formula; system; method; result
[MoCl(OH)₄(H₂O)]⁻(aq); distorted octahedral, triplet; ωB97M-V/SMD//B3LYP-D4 with no outer waters; "IAO net charge q(Mo) 1.60 e; intrinsic atomic orbital (IAO) partial charge of the Cl ligand -0.67 e; average intrinsic atomic orbital (IAO) charge per OH ligand -0.51 e; net charge on the water ligand from IAO population analysis 0.12 e; IAO partial charge of the most positively charged hydrogen atom 0.427 e; N_α − N_β on Mo 1.86"
[MoOF₃(H₂O)₂] in aqueous solution; distorted octahedral, doublet; ωB97M-V/SMD//B3LYP-D4 with no outer waters; "IAO net charge q(Mo) 1.93 e; mean IAO charge of the coordinated fluorine atoms -0.59 e; partial charge of the oxo oxygen in the intrinsic atomic orbital basis -0.50 e; IAO group charge averaged over the water ligands 0.17 e; IAO partial charge of the most positively charged hydrogen atom 0.452 e; N_α − N_β on Mo 0.95"
[MoF₂(OH)₄]²⁻ in aqueous solution; octahedral, triplet; ωB97M-V/SMD//B3LYP-D4 with no outer waters; "IAO net charge q(Mo) 1.74 e; mean IAO charge of the coordinated fluorine atoms -0.71 e; average intrinsic atomic orbital (IAO) charge per OH ligand -0.58 e; IAO partial charge of the most positively charged hydrogen atom 0.380 e; N_α − N_β on Mo 1.84"
[MoO₃(C₃H₄O₃)]²⁻ in aqueous solution; "distorted trigonal bipyramidal, singlet, ligand bound by 1 alcohol O and 1 carboxyl O; ligand, in any protonation state: L-lactate"; ωB97M-V/SMD//B3LYP-D4 with no outer waters; "IAO net charge q(Mo) 1.82 e; intrinsic atomic orbital charge on the L-lactate ligand -1.33 e; IAO charge q(O_oxo), mean per ligand -0.83 e"